HSE06@PBE run on In2GaP3 (P3m1) finished: calculated smallest valence-to-conduction band gap at the same k-point = 1.304 eV